With DFT-HSE06, we obtain for LuScO₃ (No. 62) a theoretical bandgap of 6.41 eV. Calculations on Cs₂GeTe₃ (No. 12) with r2SCAN+rVV10 yield a theoretical density of 4.32 g/cm^3, an E_hull (compound itself excluded from the hull) of 58 meV/atom and an energy of cohesion of 2.95 eV per atom. Calculations on HfTiO₄ (No. 119) with DFT-HSE06 yield a theoretical direct band gap of 4.07 eV. With DFT-PBE, we obtain for Ho₆WO₁₂ (No. 148) a theoretical density of 8.80 g/cm^3 and an E_hull (compound itself excluded from the hull) of -12 meV/atom. With DFT-r2SCAN, we obtain for B2 RhGa a reaction energy for loss of gallium as a solid of 1.45 eV per atom. Calculations on Pd₃As₅Br₂₁ (No. 2) with r2SCAN+rVV10 yield a theoretical bandgap of 1.29 eV. Calculations on KBiF₆ (No. 225) with DFT-r2SCAN yield a r2SCAN-calculated ε_inf of 1.72. Calculations on Na₂Ni₃(PO₄)₂(OH)₂ (No. 12) with DFT-r2SCAN yield a theoretical bandgap of 2.87 eV.